First-principles data

Crystal & Case & Method & Remark & Activation barrier [eV] & Reverse barrier from the adsorbed products [eV] \\
\hline
Ge(110), with one H on each top Ge atom & etch step (*Ge)(*GeH)GeCl2 → the surface without it + GeCl2(g) (GeCl2 leaving; once the site has reacted with 1 HCl), 1.36 nm² cell & HSE06-D3(BJ)//r2SCAN+rVV10 & r2SCAN+rVV10 missed its lab check on barriers & 1.23 & 0.76 \\